DFT results

PBE+rVV10L run on TiZr2HfO8 (Pm), neutral Vac_{Zr} (site 1 of 2), 24-atom host supercell finished: theoretical width of the largest electronic gap close to EF = 2.131 eV, theoretical energy gap between occupied and unoccupied states = 0.000 eV